Calculated properties

Task: estimate the G0W0@ωB97X-D3(BJ)//ωB97X-D3(BJ) result for gaseous Nb(O)HEt2 (name: diethylhydridooxoniobium) (remark: not checked against measurements).
Answer: EB of occupied level 7 (numbered from the HOMO, degenerate levels grouped) 13.2 eV, EB of occupied level 8 (numbered from the HOMO, degenerate levels grouped) 13.9 eV, EB of occupied level 9 (numbered from the HOMO, degenerate levels grouped) 14.9 eV, EB of occupied level 10 (numbered from the HOMO, degenerate levels grouped) 15.8 eV, EB of occupied level 11 (numbered from the HOMO, degenerate levels grouped) 15.9 eV and EB of occupied level 12 (numbered from the HOMO, degenerate levels grouped) 20.2 eV

Q: What does G0W0@ωB97X-D3(BJ)//ωB97X-D3(BJ) give for gaseous HfMeCl2 (name: dichloro(methyl)hafnium) (remark: not checked against measurements)?
A: The EB of occupied level 7 (numbered from the HOMO, degenerate levels grouped) is 14.2 eV, the EB of occupied level 8 (numbered from the HOMO, degenerate levels grouped) is 22.0 eV and the EB of occupied level 9 (numbered from the HOMO, degenerate levels grouped) is 24.6 eV.